Task: estimate the DD-PBE0 on HSE06 geometries result for the (Ge_Ga + Be_Ga) complex in β-gallium oxide (charge +1, spin 1/2, on the Ga site with 4 O at a mean 1.84 Å and the Ga site with 4 O at a mean 1.84 Å, about C1 symmetry, nucleus: O with 1 Be at 1.60 Å and 2 Ga at 1.84 to 1.95 Å, 2.65 Å from the atom with the most spin).
Answer: isotropic hyperfine interaction with the oxygen-17 nucleus -4.48 MHz, anisotropic ¹⁷O hyperfine coupling constant b (A∥ = a + 2b) -5.01 MHz, CQ(¹⁷O) 5.64 MHz and N↑ − N↓ in the atom's Voronoi cell 0.026 electrons

Q: What does rev-vdW-DF2 give for Si3H8 adsorbed on Si-terminated MnP-type RhSi(011) (axes b < a < c) precovered with 4.4 PF3 per nm² (surface cell area 1.58 nm²) (remark: it may split as it lands)?
A: The longest silicon-hydrogen bond length in the adsorbate is 1.50 Å and the intra-adsorbate Si–Si bond length is 2.35 Å.

Q: What does r2SCAN meta-GGA give for gold diffusing interstitially in iridium monosilicide [Pnma, no. 62] (lattice constants ordered as b < a < c) (remark: not checked against measurements)?
A: The migration energy along [010] is 1.52 eV, the migration barrier in all three dimensions is 2.37 eV, the dissolution energy of Au at the rate-limiting saddle point (reference: bulk gold) is 4.31 eV, the energy cost of the true interstitial over the most stable form, where it replaces a host atom on its site is 1.19 eV and the migration barrier for purely interstitial diffusion, without occupying a host lattice site is 2.29 eV.

Q: What does LDA on r2SCAN+rVV10 geometries give for a free-standing (001) slab of polar orthorhombic (Pca21) ZrO2 with 6 cation layers (polar axis [001], (1×2) surface cell of 53 Å² with 2 × (OH⁻ adsorbed on the P+ surface, H⁺ on the P− surface) and 2 Lu_Zr + 1 V_O, dopants at the slab center) (remark: not checked against measurements; the doped film is only metastable; includes a rearrangement of a face; sensitive to the arrangement of H; its sign can depend on which middle layer the dopants took)?
A: The change in E_vac(positive polar face) − E_vac(negative polar face) due to doping is -1.32 eV.

Q: What does r2SCAN+rVV10 give for the ligand transfer F* + B(OCH3)3 → OCH3* + BF(OCH3)2, which hands OCH3 to a top Hf atom (originally bonded to 5 F and 3 O) on fluorinated m-HfO2(-111) with 18.3 F/nm² (1.31 nm² surface cell) (remark: not checked against measurements; other bonds change too; the starting site has a lower form; the surface is metastable, as it has a lower form)?
A: The ΔE_rxn (separated reactants → adsorbed products, before desorption) is -0.53 eV.

Task: estimate the LAK on r2SCAN geometries result for an O atom (of a hydroxyl; neighbours Ga at 1.91 Å (which has 4 O), Zn at 1.93 Å (3 O); H at 0.994 Å; 0.99 Å from the defect) at two interstitial H from a split H2 (charge 0; as one H on metal and a hydroxyl; the metals nearest to either H are Zn at 1.6 Å, Ga at 2.5 Å, Zn at 2.5 Å, Ga at 3.2 Å and In at 3.7 Å) in a-InGaZnO4 (low density, 4.75 g/cc) (remark: such values missed their lab check; a learned potential made the glass).
Answer: ¹⁷O quadrupolar coupling constant C_Q 5.89 MHz and quadrupole asymmetry parameter η 0.77

Q: What does ωB97X-D3(BJ) give for the product complex of the gas-phase ligand exchange BH(CH3)2 + BH3 → BH2CH3 + BH2CH3 (singlet spin state)?
A: The B–C distance (bond broken in the reaction) is 2.95 Å, the Mayer bond order of the B–C bond broken in the reaction is 0.00, the B–H distance (bond broken in the reaction) is 1.32 Å, the Mayer bond order of the B–H bond broken in the reaction is 0.47, the boron–hydrogen distance for the bond that the reaction forms is 1.32 Å and the Mayer bond order (MBO) of the B–H bond created during the reaction is 0.47.

Task: estimate the HSE06 on r2SCAN geometries result for a Ga atom (bonded to 4 O; 3.67 Å from the defect) at an O vacancy (charge 0; the missing O was bonded to 1 In and 2 Ga; nearest metals In at 1.8 Å, Ga at 1.8 Å, Ga at 3.0 Å, Ga at 3.1 Å and Ga at 3.5 Å) in amorphous In-Ga-O with In:Ga = 1:5 (remark: such values missed their lab check; a learned potential made the glass; the sign means little, as η is near 1).
Answer: ⁷¹Ga NMR quadrupolar coupling parameter C_Q 19.9 MHz

Q: What does HISS give for an O vacancy near the amorphous SiO2/β-Ga2O3(010) interface (0.8 Å into the β-Ga2O3 from interface 1, at a site bonded to 2 Ga + 1 Si) (remark: one site in one model; a metastable level in HSE06; includes a wider rearrangement of the stack; the same calculation in HSE06 missed its lab check)?
A: The (+2/+1) CTL referenced to the VBM of β-Ga2O3 is 3.93 eV.

Task: estimate the DFT (PBEsol) result for the band of the antisymmetric C-H stretch of CH3 bonded to two Al (the lower in wavenumber of 2 such; one mode per cell) at the reacting site after the step O-SiMe3* + Al2Me6 → O-Al2Me5* + SiMe4 (earlier: SiMe3(NMe2) binds at O-H and loses NMe2 as HNMe2) on hydroxylated (101) face of α-cristobalite SiO2 with 4.9 OH nm⁻² present as single silanols (cell area 1.6 nm²) (remark: not checked against measurements; the product may have lower forms; rough, from few k-points).
Answer: in-plane IR intensity per cell (x + y) 0.7 km/mol

Q: What does HSE06 hybrid DFT give for a Ga vacancy near the interface of HfO2 on GaN(0001) (3.5 Å into the GaN from interface 1, the Ga face, (0001), of GaN against HfO2, at a site bonded to 4 N) (remark: one site in one model; the defect moves or rebonds away from this site; includes a wider rearrangement of the stack; this method missed its lab check)?
A: The (+2/-2) charge transition level above the VBM of amorphous HfO2 is 2.76 eV and the trap depth below the conduction band of amorphous HfO2, +2/-2 transition is 2.80 eV.

Task: estimate the RPBE result for an As DB (AsGaIn back-bonded) near Al2O3/In0.5Ga0.5As(001) with As termination (1.3 Å into the In0.5Ga0.5As from interface 1, the upper As-terminated (001) face of In0.5Ga0.5As against Al2O3, total charge 0, reaction: among the atoms of As-H + HCl, a step that breaks As-H and As-H and forms H-H) (remark: one path at one site in one model; not checked against measurements).
Answer: initial-state energy EIS referenced to the isolated neutral passivated dangling bond and HCl(g) 0.10 eV and energy of the final state with respect to the neutral passivated site alone and a free HCl molecule 0.69 eV